Calculated properties

1. Pb₂AsTaO₆ in #38, constrained to the Pb₂SbTaO₆ lattice: PBEsol average nearest-neighbor distance 1.946 Å, mean bond length between the As site and its 6 nearest neighbours 2.197 Å
2. HfZrGe₂O₈ in #3, applied [010]–[001] shear of +3.38%: r2SCAN average nearest-neighbor distance 1.913 Å, shortest center-to-vertex distance in the Hf coordination polyhedron 2.014 Å, distance from Hf to its farthest first-shell neighbor 2.203 Å
3. GeSiAs₂O in #9, (100) biaxial strain, ε_∥ = -3.6%, ε_⊥ = 0: PBEsol average nearest-neighbor distance 1.985 Å, shortest center-to-vertex distance in the As coordination polyhedron 2.367 Å, distance from As to its farthest first-shell neighbor 2.459 Å
4. orthorhombic NiGe in Pnma, +3.38% shear strain between [001] and [010]: PBE average nearest-neighbor distance 2.356 Å, shortest center-to-vertex distance in the Ni coordination polyhedron 2.356 Å, distance from Ni to its farthest first-shell neighbor 2.887 Å
5. Y-Ti-Zr compound YTiZr₂ in #156, (0001) biaxial strain, ε_∥ = -1.5%, ε_⊥ = 0: PBE average nearest-neighbor distance 3.057 Å, shortest center-to-vertex distance in the Zr coordination polyhedron 2.969 Å, distance from Zr to its farthest first-shell neighbor 3.412 Å
6. Pb2TeS in R-3m, on the lattice of In2TeS: PBEsol average nearest-neighbor distance 2.888 Å, mean bond length between the Pb site and its 6 nearest neighbours 2.943 Å
7. Mg-La compound Mg₁₇La₂ in #194, (112̄0) biaxial strain, ε_∥ = -3%, ε_⊥ = 0: PBE average nearest-neighbor distance 2.978 Å, shortest center-to-vertex distance in the La coordination polyhedron 3.445 Å, distance from La to its farthest first-shell neighbor 3.953 Å
8. Sn2HfTiO6 in Fm-3m, on the lattice of Pb2HfTiO6: r2SCAN average nearest-neighbor distance 2.150 Å, mean bond length between the Sn site and its 12 nearest neighbours 2.847 Å
9. BaSrTi₂O₆ (BST 50/50) in #44, uniaxially strained by +2.4% along [100], zero transverse strain: PBEsol average nearest-neighbor distance 2.051 Å, shortest center-to-vertex distance in the Ti coordination polyhedron 1.870 Å, distance from Ti to its farthest first-shell neighbor 2.140 Å
10. ZrTaNb₂N₄ (zirconium tantalum niobium nitride) in #25, (001) biaxial strain, ε_∥ = -3%, ε_⊥ = 0: r2SCAN average nearest-neighbor distance 2.164 Å, shortest center-to-vertex distance in the Ta coordination polyhedron 2.176 Å, distance from Ta to its farthest first-shell neighbor 2.189 Å
11. Sn₂SSe₂Te in #156, constrained to the Mo₂SSe₂Te lattice: PBE+D3(BJ) average nearest-neighbor distance 2.700 Å, mean bond length between the Sn site and its 6 nearest neighbours 2.809 Å
12. Pt₂Hg₂O₇ (platinum mercury oxide) in #227, uniaxially strained by +2% along [001], zero transverse strain: PBE average nearest-neighbor distance 2.070 Å, shortest center-to-vertex distance in the Pt coordination polyhedron 1.995 Å, distance from Pt to its farthest first-shell neighbor 2.009 Å
13. YSc4N5 in Immm, -3% biaxial strain in the (100) plane, other dimensions held: PBE average nearest-neighbor distance 2.224 Å, shortest center-to-vertex distance in the Sc coordination polyhedron 2.214 Å, distance from Sc to its farthest first-shell neighbor 2.298 Å
14. WSeTe, sheet, biaxial in-plane strain ε = +2.4%: PBEsol average nearest-neighbor distance 2.600 Å, thickness between the outermost atoms 3.593 Å, shortest center-to-vertex distance in the Se coordination polyhedron 2.531 Å, distance from Se to its farthest first-shell neighbor 2.553 Å
15. Mg₂GeO₄ (magnesium orthogermanate) in #164, (0001) biaxial strain, ε_∥ = +1%, ε_⊥ = 0: PBE average nearest-neighbor distance 1.879 Å, shortest center-to-vertex distance in the Mg coordination polyhedron 2.059 Å, distance from Mg to its farthest first-shell neighbor 2.258 Å
16. Lu-Pd compound LuPd₂ in #139, constrained to the LuAg₂ lattice: PBE average nearest-neighbor distance 3.001 Å, mean bond length between the Pd site and its 10 nearest neighbours 3.030 Å
17. rutile germanium(IV) oxide in #136: PBEsol average nearest-neighbor distance 1.885 Å, unit cell dimension a 4.430 Å, lattice parameter c 2.886 Å, mean bond length between the Ge site and its 6 nearest neighbours 1.897 Å [measured: a = 4.39, c = 2.86 Å (rutile)]
18. rutile tin(IV) oxide in #136, uniaxially strained by -3% along [001], zero transverse strain: PBEsol average nearest-neighbor distance 2.043 Å, shortest center-to-vertex distance in the Sn coordination polyhedron 2.043 Å, distance from Sn to its farthest first-shell neighbor 2.057 Å
19. AlGaAs2 in P3m1, on the lattice of AlGaP2: PBEsol average nearest-neighbor distance 2.360 Å, mean bond length between the As site and its 4 nearest neighbours 2.362 Å
20. GaAlNSb in R3m, on the lattice of GaAlNAs: PBE average nearest-neighbor distance 2.064 Å, mean bond length between the Sb site and its 4 nearest neighbours 2.520 Å
21. RbCeOSe in #25, (001) biaxial strain, ε_∥ = +3.6%, ε_⊥ = 0: PBEsol average nearest-neighbor distance 2.605 Å, shortest center-to-vertex distance in the O coordination polyhedron 2.203 Å, distance from O to its farthest first-shell neighbor 2.203 Å
22. W2Mo2S5Se3 in Cm, +2.25% shear strain between [001] and [010]: PBE+D3(BJ) average nearest-neighbor distance 2.428 Å, shortest center-to-vertex distance in the Mo coordination polyhedron 2.398 Å, distance from Mo to its farthest first-shell neighbor 2.531 Å
23. LuTiO₂S in #123, constrained to the PrTiO₂S lattice: PBE average nearest-neighbor distance 2.233 Å, mean bond length between the Lu site and its 12 nearest neighbours 3.014 Å
24. KAg₂PS₄ in #121, constrained to the KAg₂SbS₄ lattice: PBE average nearest-neighbor distance 2.405 Å, mean bond length between the P site and its 4 nearest neighbours 2.093 Å